Calculated properties

Crystal; Symmetry; Method; Result
Ag₅F₈Sr; I-4m2, tetragonal; r²SCAN; "electron eff. mass (ab plane) 2.8 m0; conduction-band effective mass along c 14 m0"
CoO₇P₂; P-1, triclinic; r2SCAN+U; net magnetization 0.00 μ_B/atom
AlSe₄Y₅; I4/m, tetragonal; r²SCAN; E_f -1.72 eV/atom
ordered CsRbTe₀.₅Se₀.₅; P4mm, tetragonal; r2SCAN+rVV10; "electron eff. mass (ab plane) 0.35 m0; conduction-band effective mass along c 0.34 m0"
Mn6N; C2/m; r²SCAN; closest Mn–N contact distance 1.95 Å
Ba₂InScTe₅; Cmc2₁, orthorhombic; r2SCAN+rVV10; "pressure derivative of the band gap -35.0 meV/GPa; theoretical hydrostatic deformation potential of the gap (dE_g/dlnV) 1.15 eV; theoretical slope of the minimum direct gap vs. ln(V/V0) 0.97 eV; K 33.0 GPa"
Fe₆IrNi; P4/mmm, tetragonal; r²SCAN; E_f -0.10 eV/atom
Tl2BaSe2; R-3m; r2SCAN+rVV10; "electron eff. mass (ab plane) 0.39 m0; conduction-band effective mass along c 0.83 m0"
K₅O₅U; C2/m, monoclinic; HSE06; theoretical min. direct gap 2.35 eV
Ga₅La₃O₁₄Pt; P321, trigonal; GW (G0W0 from r2SCAN); "theoretical min. direct gap 4.78 eV; QP weight at the VBM 0.77; quasi-particle pole strength at the conduction band bottom 0.79; theoretical Eg^SOC 4.62 eV; theoretical minimum direct band gap with spin-orbit coupling 4.69 eV"
SrZnOS; P63mc; r2SCAN shifted to the HSE06 gap; "ordinary refractive index at 589 nm 2.18; index of refraction along c at a wavelength of 589 nm 2.02"
AuCu₈Zn₄; Pmm2, orthorhombic; r²SCAN; "Fermi-level DOS projected onto Cu 3d orbitals (per eV per Cu atom) 0.086; Fermi-level DOS projected onto Au 5d orbitals (per eV per Au atom) 0.096; Fermi-level DOS projected onto Zn 3d orbitals (per eV per Zn atom) 0.007"
CuGe₂La₂Rh; P-6m2, hexagonal; r²SCAN; bulk resistivity times mean free path along the axis where the product is largest 28.4 ×10⁻¹⁶ Ω m²
TaNiZn; P-62m; r²SCAN; "plasma frequency ωp 3.81 eV; r.m.s. Fermi speed 4.14 ×10⁵ m/s; figure of merit ρ0λ 14.5 ×10⁻¹⁶ Ω m²; min. plasma freq. 1.74 eV; largest intraband plasma frequency 6.13 eV; resistivity–mean free path product along the best axis 5.92 ×10⁻¹⁶ Ω m²"
Ba₂MgPd₃Sn₄; P-4m2, tetragonal; r²SCAN; "imaginary dielectric function ε2 (interband only) at 3 eV 7.3; imaginary dielectric function ε2 (interband only) at 5 eV 5.8"
Al₂Au₇Sn₂; P-1, triclinic; r²SCAN; E_f -0.17 eV/atom
DyAg(C₂O₄)(SO₄)·H₂O; C2/m, monoclinic; r2SCAN+rVV10; V/N 11.7 Å^3/atom
CoGeTe₃; R-3, rhombohedral; r2SCAN+SOC; "valence-band spin-splitting energy 0.00 meV; α (VB spin splitting) 0.00 eV Å; spin splitting of the conduction band 0.00 meV; spin-splitting coefficient αCB 0.00 eV Å"
Ca₂Rh₂Sn; P4/mbm, tetragonal; r²SCAN; "σ_abs/V for a small spherical nanoparticle in water at λ = 400–700 nm 15 μm²/μm³; σ_abs/V for a small spherical nanoparticle in water at λ = 700–1350 nm 7.1 μm²/μm³"
ordered KAsSe₁.₅S₀.₅; P1, triclinic; r2SCAN+rVV10 shifted to the HSE06 gap; "theoretical absorption onset energy minus bandgap 0.25 eV; optical absorption edge at 10 μm⁻¹ (direct transitions only) 2.72 eV; direct optical absorption coefficient α at λ = 589 nm 0.00 per μm; η_max of an ideal 0.5 μm thick solar cell (direct transitions only) 13.1 %"
InO₆Sr₂Tc; P2₁/c, monoclinic; r²SCAN; magnetic moment at the Tc site 1.11 Bohr magnetons
CaO₆RuZr; P-31c, trigonal; r²SCAN; mean Ru spin magnetic moment including the spin polarization it induces 1.98 Bohr magnetons
Co₂Fe₂Y; I4/mmm, tetragonal; r²SCAN; V/N 15.1 Å^3/atom
Ag₃Au₃Ga₂; Cmcm, orthorhombic; r²SCAN; average imaginary part of the interband relative permittivity (800–2500 nm) 66